Calculated properties

Crystal & Symmetry & Functional & Result \\
\hline
Zn3V2O8 & Cmce & DFT-r2SCAN & nearest neighbours (V–O) 1.70 Å; nearest neighbours (Zn–O) 2.01 Å \\
MnNb$_3$S$_6$ & No. 182 & DFT-r2SCAN & nearest neighbours (Nb–S) 2.48 Å; nearest neighbours (Mn–S) 2.51 Å \\
NbVP & No. 62 & DFT-r2SCAN & nearest neighbours (V–P) 2.37 Å; nearest neighbours (Nb–P) 2.57 Å \\
ordered Ta$_{0.75}$Nb$_{0.25}$S$_2$ & No. 166 & r²SCAN+rVV10 & nearest neighbours (Ta–S) 2.46 Å; nearest neighbours (Nb–S) 2.48 Å \\
CoS2 & Pa-3 & DFT-r2SCAN & nearest neighbours (S–S) 2.10 Å; nearest neighbours (Co–S) 2.32 Å \\
Hf$_2$TiN$_2$ & No. 12 & DFT-r2SCAN & nearest neighbours (Ti–N) 2.04 Å; nearest neighbours (Hf–N) 2.19 Å \\
RuSe2 & P21/m & r²SCAN+rVV10 & nearest neighbours (Ru–Se) 2.37 Å \\
CrVS$_4$ & No. 5 & r²SCAN+rVV10 & nearest neighbours (V–S) 2.21 Å; nearest neighbours (Cr–S) 2.35 Å \\
Hf(SeO3)2 & R3 & r²SCAN+rVV10 & nearest neighbours (Se–O) 1.70 Å; nearest neighbours (Hf–O) 2.07 Å \\
BaLu2O4 & Pnma & DFT-r2SCAN & nearest neighbours (Lu–O) 2.20 Å; nearest neighbours (Ba–O) 2.68 Å \\
D019 WIr$_3$ & - & DFT-r2SCAN & nearest neighbours (Ir–Ir) 2.71 Å; nearest neighbours (W–Ir) 2.72 Å \\
Mg$_8$ZnN$_6$ & No. 193 & DFT-r2SCAN & nearest neighbours (Zn–N) 1.96 Å; nearest neighbours (Mg–N) 1.99 Å \\
copper(I) vanadate (Cu$_3$VO$_4$) & No. 121 & DFT-r2SCAN & nearest neighbours (V–O) 1.76 Å; nearest neighbours (Cu–O) 2.02 Å \\
Cu2Nb8O21 & C2/m & DFT-r2SCAN & nearest neighbours (Nb–O) 1.77 Å; nearest neighbours (Cu–O) 2.08 Å \\
silver thioarsenate (Ag$_3$AsS$_4$) & No. 31 & DFT-r2SCAN & nearest neighbours (As–S) 2.19 Å; nearest neighbours (Ag–S) 2.51 Å \\
paraelectric strontium bismuth tantalate & No. 139 & DFT-r2SCAN & nearest neighbours (Ta–O) 1.88 Å; nearest neighbours (Bi–O) 2.30 Å; nearest neighbours (Sr–O) 2.73 Å \\
Ba$_2$V$_3$O$_9$ & No. 4 & r²SCAN+U & nearest neighbours (V–O) 1.66 Å; nearest neighbours (Ba–O) 2.64 Å \\
PbVO3Cl & Pnma & r²SCAN+rVV10 & nearest neighbours (V–O) 1.61 Å; nearest neighbours (Pb–O) 2.53 Å; nearest neighbours (Pb–Cl) 2.82 Å \\
scandium(III) sulfide (Sc$_2$S$_3$) & No. 70 & DFT-r2SCAN & nearest neighbours (Sc–S) 2.56 Å \\
BaCa$_2$Ir & No. 63 & r²SCAN+rVV10 & nearest neighbours (Ca–Ir) 2.95 Å; nearest neighbours (Ba–Ir) 3.08 Å \\
ThOBr & No. 166 & r²SCAN+rVV10 & nearest neighbours (Th–O) 2.35 Å; nearest neighbours (Th–Br) 3.11 Å \\
HgNpCl$_5$ & No. 2 & r²SCAN+rVV10 & nearest neighbours (Np–Cl) 2.51 Å; nearest neighbours (Hg–Cl) 2.52 Å \\
Bi$_3$InO$_6$ & No. 148 & DFT-r2SCAN & nearest neighbours (Bi–O) 2.14 Å; nearest neighbours (In–O) 2.18 Å \\
Hf$_5$Te$_4$ & No. 87 & DFT-r2SCAN & nearest neighbours (Hf–Te) 2.91 Å \\